{"formula": "TaAgPtZn", "sg": "No. 119", "xc": "DFT (PBEsol)", "C13 [GPa]": 193.7, "C33 [GPa]": 226.4, "C44 [GPa]": 87.94, "Poisson's ratio (Voigt–Reuss–Hill average)": 0.403, "longitudinal sound velocity vl (polycrystalline) [km s⁻¹]": 4.141, "shear sound speed (polycrystalline) [km s⁻¹]": 1.669}